Calculations on TiMo3Te8 [P-6m2] with LDA yield a density of states within about 0.4 eV of the Fermi level of 0.297 states/eV per atom.

Calculations on MgZn5O6 [P3m1] (+1% uniaxial strain along [1-100]) with rigid-ion Morse (force field) yield an energy relative to the unstrained cell of 0.362 meV/atom and a uniaxial stress, positive in tension of 1.003 GPa.

With PBE, we obtain for Mn3AlC [Pm-3m] (at 10 GPa) a density of states within about 0.2 eV of the Fermi level of 0.700 states/eV per atom, a spin polarisation near the Fermi level of -40.57 % and a largest spin moment on one atom of 1.147 μB. As measured, Mn3AlC (perovskite type, Pm-3m) at ambient pressure has an ordered moment of 1.25 μB (for Mn).

With PBE, we obtain for ZrAg5 [F-43m] a formation energy of 0.1 eV/atom.

Calculations on In2AlN3 [Immm] with PBEsol yield a hole mass (harmonic mean over directions) of 0.529 m_e, a shear modulus (Hill average) of 119.0 GPa, a Young's modulus (Hill average) of 297.5 GPa, a Poisson's ratio (Hill average) of 0.250 and a longitudinal speed of sound in a polycrystal of 6.963 km/s.

With MACE-MPA-0 (machine-learned potential), we obtain for Mg6CdO7 [R-3m] a bulk modulus of 146 GPa.

With PBE, we obtain for InGa4P4Sb [R3m] (remark: doubtful: it includes the strain energy of another functional's geometry) a formation energy of -0.3 eV/atom.

Calculations on Sr2ZrTiO6 [P4/mmm] with PBE0 yield a calculated band gap of 4.7 eV.

With WC, we obtain for ordered Ta0.25Nb0.75P [C2] (uniaxially strained by +1.5% along [100]) a volume of 16 Å³/atom.

With WC, we obtain for CoPtPdNi [Cmmm] (uniaxially strained by +0.5% along [001]) a density of states within about 0.2 eV of the Fermi level of 1.234 states/eV per atom, a spin polarisation near the Fermi level of -63.16 % and a largest spin moment on one atom of 1.927 μB.

With PBEsol, we obtain for ZrSiO4 [P-4m2] a calculated smallest direct gap of 2.298 eV.

With PBE0, we obtain for Sc2InGaN4 [P21/m] (-1.6% biaxial strain in the (001) plane) a calculated smallest direct gap of 3.249 eV.